First-principles data

| Formula | Space group | Case | Theory | Remark | Smallest-magnitude principal component of A(²⁷Al) [MHz] | Principal ²⁷Al hyperfine coupling of second-largest magnitude [MHz] | Aluminum-27 A-tensor principal value with the largest magnitude [MHz] |
|---|---|---|---|---|---|---|---|
| wurtzite AlN | P63mc | Zn on Al's site next to a vacancy of N, charge +1, spin 1/2, about Cs symmetry, nucleus: Al with 4 N at 1.88 to 1.91 Å, 2.99 Å from the atom with the most spin, mean of 2 alike | HSE06 | the isotropic part lacks core polarization | 5.41 | 5.48 | 6.87 |
| θ-aluminum oxide | C2/m | (Si<sub>Al</sub>–Mg<sub>Al</sub>) defect complex, charge -1, spin 1/2, on the Al site with 4 O at a mean 1.77 Å and the Al site with 6 O at a mean 1.93 Å, about C1 symmetry, nucleus: Al with 6 O at 1.86 to 2.00 Å, 3.27 Å from the atom with the most spin | HSE06 | this charge is never the stable one; the isotropic part lacks core polarization | 45.7 | 45.7 | 52.3 |
| hafnium silicate | I4<sub>1</sub>/amd | (Si<sub>Hf</sub>–Al<sub>Si</sub>) defect complex, charge 0, spin 1/2, about C1 symmetry, nucleus: Al with 4 O at 1.73 to 1.87 Å, part of the defect, 1.87 Å from the atom with the most spin | HSE06 | a lower, rearranged state exists; the isotropic part lacks core polarization | -10.8 | -12.9 | -13.7 |
| α-quartz GeO2 | P3121 | Al on Ge's site next to Si on Ge's site, charge 0, spin 1/2, about C1 symmetry, nucleus: Al with 4 O at 1.70 to 1.87 Å, part of the defect, 1.87 Å from the atom with the most spin | HSE06 | HSE06, which gave the structure, may spread the hole too far; the isotropic part lacks core polarization | -21.7 | -24.3 | -24.7 |